amorphous InGaZnO_x (In/Ga/Zn molar ratio 4/2/3), In atom (neighbours O at 2.12, 2.16, 2.19, 2.20, 2.30 and 2.60 Å; nearest metal In at 3.33 Å; 6.97 Å from the defect) at an O vacancy (charge +1; the missing O was bonded to 2 In and 2 Zn; nearest metals In at 2.0 Å, Zn at 2.2 Å, Zn at 2.6 Å, In at 3.2 Å and In at 3.5 Å)
functional: HSE06 on r2SCAN geometries
remark: a learned potential made the glass; it may ionize in a larger cell; this form is never the stable one in HSE06
s-orbital spin population in the atom's PAW sphere: 0.007 electrons
spin-up minus spin-down p occupancy of the atom's PAW sphere: 0.001 electrons
d-orbital spin population in the atom's PAW sphere: 0.000 electrons

SiTi (space group Pnma), off-center H_Si
functional: PBEsol + defect scattering theory
remark: not checked against measurements; only the initial slope, as a whole at.% may add far less; may not be converged with the cell's size
average residual resistivity per at.% over crystal directions, dilute limit: 66.2 μΩ cm per at.%

unsupported (110) nanosheet comprising 8 cationic layers of m-HfO2 (P21/c), surface peroxide formed by adding 1 O to each face of the 38 Å² cell
functional: LDA on r2SCAN+rVV10 geometries
remark: not checked against measurements
surface energy σ (mean of both faces, relative to the crystal and free O2 at 0 K): 1.62 J m⁻²
energy measured from the monoclinic (P21/c) bulk and a reservoir of free O2 at 0 K: 480.1 meV per cation
peroxide formation energy per added O, referenced to the clean slab and O2 (negative = exothermic): -0.223 eV
vacuum-level difference ΔE_vac between the two sides (absolute value): 0.00 eV

cyclo[C(CCH)CHCH(O)CHCHCH]* + O* → cyclo[C(CC)CHCH(O)CHCHCH]* + OH* on Mo(111)
functional: r2SCAN+rVV10//rev-vdW-DF2
remark: not checked against measurements
reaction energy E_rxn, non-interacting separate adsorbates: 0.00 eV

NTa (space group P-6m2), vacancy-assisted Si migration, Ta-site substitutional–vacancy pair, vacancy also on the Ta site
functional: r²SCAN
remark: not checked against measurements; a structure wasn't relaxed in its final electronic state
solute–vacancy binding enthalpy at 0 K (positive when the pair is bound): 1.22 eV

H/Si0.5Ge0.5(100)-(2×1) at a coverage of one H on each dimer atom, etch step (*Ge)(*Si)SiF2 + HF(g) → (*Ge)SiF3 + *SiH (HF breaking the Si-Si back bond; once the site has reacted with 1 HF), at the Si that starts bonded to F at 1.60, F at 1.61, Si at 2.35 and Ge at 2.39 Å, whose 2.35 Å bond breaks, 1.22 nm² cell
functional: r2SCAN+rVV10
remark: this method missed its lab check on barriers; one random arrangement of the alloy
energy barrier from the adsorbed reactants to the transition state: 1.46 eV
barrier height relative to the separated reactants: 1.16 eV
energy barrier for the reverse reaction: 2.47 eV

freestanding (001)-oriented Hf0.5Zr0.5O2 thin film 3 cation layers thick, cut from the ferroelectric orthorhombic Pca2_1 phase, polarization along c, alternating Hf and Zr planes, 1 F⁻ adsorbed on the positive surface and as many O replaced by F on the negative surface per 26 Å² cell
functional: HSE06 on r2SCAN+rVV10 geometries
remark: this method missed its lab check; the k-mesh can miss a band edge
ionization energy from the bulk VBM at the positive polar surface: 7.54 eV
bulk-referenced IP on the negative side of the polarization: 8.92 eV

an O vacancy holding one H in amorphous Ga-Zn oxide (Ga:Zn = 1:5)
functional: r²SCAN
remark: a learned potential made the glass; not checked against measurements
site-to-site standard deviation of the minimum single-hop barrier from metal-bound H to a hydroxyl, q = +1: 0.24 eV
site-to-site standard deviation of the lowest H hopping barrier, metal-to-metal hops, q = +1: 0.59 eV

Ar–Sr pair (neutral atoms, isolated), lowest-energy spin-unrestricted solution found
functional: scalar-relativistic r2SCAN
net number of unpaired electrons at 1.2 Å: 2
net number of unpaired electrons at 1.3 Å: 0.00
net number of unpaired electrons at 1.4 Å: 0.00
net number of unpaired electrons at 1.5 Å: 0.00
net number of unpaired electrons at 1.6 Å: 0.00
net number of unpaired electrons at 1.8 Å: 0.00

hydroxylated α-Al2O3(0001), with 15.3 bridging OH per nm², band of the O-H stretch of OH bonded to two Al (the lower in wavenumber of 2 such; one mode per cell) at the reacting site before the step O-H* + SiMe3Cl → O-SiMe3* + HCl, 1.4 nm² cell
functional: rev-vdW-DF2
average length of the stretching bonds: 0.972 Å

Al4Ca (space group I4/mmm)
functional: RPBE
remark: not checked against measurements
squared Drude plasma frequency (ħω_p)² along a: 28.6 eV²
square of the intraband plasma energy along the c axis: 8.41 eV²

quartz (O2Si) (space group P3_221), H_i–V_O pair, charge -1, C1 symmetry, local vibrational mode: the 2nd highest of 2, in a phonon gap
functional: r²SCAN
remark: its lab check passed, but had no case like this
change in harmonic vibrational frequency on ¹⁸O labelling of a neighbouring ¹⁶O atom: -19.7 cm⁻¹

atomic iodine overlayer on ZrSi2(021) (Si termination, c < a < b), lateral cell area: 0.92 nm²
functional: rev-vdW-DF2
remark: not checked against measurements
ΔEf per adsorbate at 1.1 nm^-2 vs. I2(g), mean: -1.90 eV
ΔEf per adsorbate at 2.2 nm^-2 vs. I2(g), mean: -1.87 eV
ΔEf per adsorbate at 3.3 nm^-2 vs. I2(g), mean: -1.76 eV
ΔEf per adsorbate at 4.4 nm^-2 vs. I2(g), mean: -1.66 eV
ΔEf per adsorbate at 5.5 nm^-2 vs. I2(g), mean: -1.59 eV
ΔEf per adsorbate at 6.6 nm^-2 vs. I2(g), mean: -1.51 eV

the reactant complex of the gas-phase abstraction Ir(acac)(CO)2 + CH3 → Ir(CH3C(O)CHC(CH2)O)(CO)2 + CH4, doublet; acac: acetylacetonate
functional: ωB97M-V//ωB97X-D3(BJ)
remark: not checked against measurements
enthalpy minus the summed enthalpies of the isolated reactants, all at 298 K: -4.5 kJ mol⁻¹

amorphous InGaZnO4 (cooled at 3 K/ps), Ga atom (with a share of the trapped electrons; neighbours O at 1.82, 1.91 and 1.92 Å; nearest metal Zn at 2.34 Å; 4.51 Å from the defect) at interstitial H (charge -1; as a hydroxyl; nearest metals Ga at 2.4 Å, Zn at 2.5 Å, Ga at 2.5 Å, Zn at 2.7 Å and Zn at 2.8 Å)
functional: LAK on r2SCAN geometries
remark: such values missed their lab check; a learned potential made the glass; it may ionize in a larger cell; metals trap two of the electrons, and in HSE06 such forms are almost never as stable as charge +1; includes a lasting rearrangement of the glass
⁷¹Ga quadrupole coupling C_Q (eQV_zz/h): -27.2 MHz
EFG asymmetry parameter η: 0.37

bismuth-doped germanium (Fd-3m) with a substitutional dopant concentration of 2.0×10²⁰ cm⁻³ (0.463 at.%), non-SOC calculation, ordered array of neutral impurities, host at its undoped r2SCAN lattice constants, conduction band edge defined at L
functional: TASK on r2SCAN geometries
remark: the same calculation in HSE06 missed its lab check; the sampled k-points may miss some valleys
optical band gap widening (undoped host, same electron concentration, jellium background): 0.296 eV
electron optical effective mass (undoped host, same electron concentration, jellium background): 0.140 m_0
unscreened ωp of the jellium-compensated pristine host at equal electron concentration: 1.41 eV

atomic H adsorbed on a free monolayer of WS2, coverage 0.72 per nm²
functional: ωB97M-V//r2SCAN+rVV10
remark: not checked against measurements
adsorption energy (negative if bound): -0.37 eV
E_ads (vs. ½ H2): 1.99 eV

wurtzite Al0.75Sc0.25N alloyed with Ga at 8.33% of the cation sites, (0001) film, biaxial strain ε = -1%, one quasi-random cation arrangement in an Al32Sc12Ga4N48 cell
functional: LDA
remark: not checked against measurements
static dielectric constant perpendicular to c at fixed strain: 9.43
static dielectric constant along c at fixed strain: 11.91

hcp Ru (space group P63/mmc), F migration by the interstitial mechanism, path: the lowest for long-range travel along one line
functional: RPBE
remark: the same calculation in PBEsol missed its lab check
lowest eigenvalue of the saddle-point elastic dipole tensor relative to the orientation-averaged ground state (positive for lattice expansion): -17.9 eV
ΔP2 (ΔP1 ≤ ΔP2 ≤ ΔP3), principal values of the saddle-point elastic dipole minus the orientation-averaged ground-state dipole, positive = expansive: 7.7 eV
largest principal value of the saddle-point elastic dipole tensor relative to the orientationally averaged ground-state dipole tensor (positive for lattice expansion): 7.7 eV

TiN(111), with a full layer of O in the places of the next N, and H on one O in three, etch step *Ti + *OH + HF(g) → *Ti-F + H2O(g) (HF turning OH into H2O), 0.93 nm² cell
functional: transition-state theory on rev-vdW-DF2//r2SCAN+rVV10
remark: not checked against measurements
log10 of the rate per vacant site in s⁻¹ for barrier crossing from the gas phase, 1 Torr and 25 °C: -19.9
log10 of the rate per vacant site in s⁻¹ for barrier crossing from the gas phase, 1 Torr and 250 °C: -10.1
log10 of the rate per vacant site in s⁻¹ for barrier crossing from the gas phase, 1 Torr and 600 °C: -4.9
log10 of the rate coefficient in s⁻¹ for crossing the activation barrier from the adsorbed state, 25 °C: -19.8
log10 of the rate coefficient in s⁻¹ for crossing the activation barrier from the adsorbed state, 250 °C: -5.8
log10 of the rate coefficient in s⁻¹ for crossing the activation barrier from the adsorbed state, 600 °C: 1.6

amorphous InGaZnO_x (In/Ga/Zn molar ratio 5/1/6), Zn atom (bonded to 4 O; 3.79 Å from the defect) at an O vacancy holding one H (charge -1; as H on metal; the missing O was bonded to 3 In; nearest metals In at 1.9 Å, In at 2.2 Å, In at 2.4 Å, In at 2.5 Å and Ga at 3.6 Å)
functional: HSE06 on r2SCAN geometries
remark: such values missed their lab check; a learned potential made the glass; it may ionize in a larger cell; metals trap two of the electrons, and in HSE06 such forms are almost never as stable as charge +1; includes a lasting rearrangement of the glass
⁶⁷Zn quadrupolar coupling constant C_Q: -14.6 MHz

wurtzite AlN alloyed with B at 8.33% of the cation sites, no applied stress, one quasirandom Al44B4N48 supercell, single-domain homogeneous reversal by way of the h-BN-type structure
functional: LDA
remark: the same calculation in r2SCAN+rVV10 missed its lab check; real films switch at far lower fields
intrinsic switching field from the maximum slope of the energy path, forward: 30.7 MV/cm
intrinsic coercive field from the maximum slope of the switching path, backward: 30.6 MV/cm

clean CoSi2(111) surface with Si–Co–Si trilayer termination, surface Co atom (bonded to 7 Si, and to Cl of the adsorbate; 0.5 Å below the adsorbate-free surface's top heavy atom; one of 2 alike) beside reacted Cl2 (split into 2 × Cl (on Co and Si)), adsorbate coverage of 0.91 per nm²
functional: r2SCAN ΔSCF on r2SCAN+rVV10 geometries
remark: its lab check passed, but had no case like this; other products may be lower
Co 2p3/2 core-level shift with respect to the substrate line: -0.31 eV
Co 2p3/2 XPS shift due to initial-state effects, measured from the substrate's own peak: -0.12 eV
Co 2p3/2 final-state shift vs. the substrate line: -0.19 eV

pristine p(2×2)-reconstructed Si(100) with buckled dimers, Cl atom (bonded to Si, and to Si of the surface) of intact adsorbed SiMe3Cl, adsorbate coverage of 0.85 per nm²
functional: r2SCAN on r2SCAN+rVV10 geometries
remark: at best metastable, as a reacted form is lower
Bader charge on Cl in the ground state: -0.77 e
Bader charge on Cl in the core-hole state, including the charge of the hole: -0.08 e
increase in the adsorbate's Bader electron population with the core hole (an overestimate of the charge transfer): 0.19

an isolated pair of neutral Si and Sc atoms, lowest electronic state found, classical scattering by the repulsive part of the potential, by centre-of-mass energy
functional: scalar-relativistic r2SCAN
remark: not checked against measurements
transport cross-section σtr at E = 100 eV: 3.25 Å²
transport cross-section σtr at E = 300 eV: 1.84 Å²
transport cross-section σtr at E = 1000 eV: 0.799 Å²
transport cross-section σtr at E = 3000 eV: 0.352 Å²

amorphous In-Ga-Zn oxide (In:Ga:Zn = 2:3:1), Ga atom (neighbours O at 1.81, 1.84 and 1.91 Å; nearest metal Ga at 3.04 Å; 1.77 Å from the defect) with the most spin in its sphere at an O vacancy (charge +1; the missing O was bonded to 1 In and 2 Ga; nearest metals Ga at 1.8 Å, Ga at 2.0 Å, In at 2.3 Å, Ga at 3.4 Å and Zn at 3.6 Å)
functional: r²SCAN
remark: a learned potential made the glass; this form is never the stable one in HSE06
s-orbital spin population in the atom's PAW sphere: 0.099 electrons
spin-up minus spin-down p occupancy of the atom's PAW sphere: 0.097 electrons
d-orbital spin population in the atom's PAW sphere: 0.006 electrons

hydroxylated wurtzite ZnO(0001) (5.6 bridging OH/nm²), surface Zn atom (bonded to 3 O, and to O of the adsorbate; 1.3 Å below the adsorbate-free surface's top heavy atom; Zn-O 1.96 to 1.98 Å, Zn-adsorbate O 2.06 Å) beside intact adsorbed acetic acid, adsorbate coverage of 0.92 per nm²
functional: r2SCAN ΔSCF on r2SCAN+rVV10 geometries
remark: the slab has an unscreened polarization field; the slab's own field lowers the top's lines by roughly 0.2 eV against the substrate's; its calibration, in a metal, may not carry over; at best metastable, as a reacted form is lower; a bond of the surface opens
zinc 2p3/2 ionisation energy referred to the adsorbate-free surface's vacuum level after calibration against a single measured line: 1024.47 eV

clean Si0.25Ge0.75(001)-2×1, band of the bend of SiH bonded to two Cl and Si (the lower in wavenumber of 2 such; one mode per cell) at the reacting site after the step SiH2Cl2(g) → SiHCl2* + H* (at the two atoms of one dimer (bare Si and bare Si)), 2.5 nm² cell
functional: PBEsol
remark: not checked against measurements; the product may have lower forms
absolute IR intensity A per cell (E-field perpendicular to the surface): 66 km/mol

sinoite (N2OSi2), Rh_Si
functional: DD-RSH-CAM
no-phonon line energy for electron trapping by the defect in charge state 0: 4.61 eV
Franck-Condon shift dFC for capture of an electron by a center of charge 0: 1.09 eV
average phonon energy ⟨ħω⟩ for electron trapping at a defect of charge 0: 93 meV
classical electron capture barrier for charge state 0: 2.86 eV
peak emission energy Eem for electron capture at charge 0 (if radiative): 3.52 eV
PL FWHM (300 K, electron capture, initial charge 0): 0.77 eV

clean RuAl(110) surface, C atom (bonded to 3 H and N; one of 2 alike) of intact adsorbed HNMe2, adsorbate coverage of 1.00 per nm²
functional: r2SCAN+rVV10
length of the shortest carbon–hydrogen bond: 1.09 Å
largest bonded C–H distance: 1.10 Å
d(C–N): 1.48 Å
Δz above the uppermost heavy atom of the adsorbate-free surface: 3.1 Å

bare Cu(110), reaction Hf(NMe2)4 → Hf(NMe2)3* + NMe2* (Hf(NMe2)4 = tetrakis(dimethylamido)hafnium) at a full inhibitor layer of butanethiol (bound by BuSH → C4H9S* + ½ H2; 5.6 per nm²), less one molecule per cell,, 1.08 nm² cell
functional: optB88-vdW//r2SCAN+rVV10
remark: not checked against measurements; a surface atom is drawn up, over an unknown barrier; from a constrained structure, not a true saddle; the inhibitors move aside, over an unknown barrier
TS energy relative to separated reactants: 2.59 eV
Ea from the adsorbed state: 3.62 eV

nitrogen incorporated in place of oxygen in an amorphous oxide of In, Ga and Zn in the atomic ratio 2:1:3, at an O site originally bonded to Ga at 1.86 Å, Zn at 1.95 Å, Ga at 1.95 Å
functional: r²SCAN
remark: a learned potential made the glass; not checked against measurements, and a related check on crystals missed; the RPA puts such levels lower in energy; one site in one model
transition level ε(−1/+1) measured down from the CBM: 0.56 eV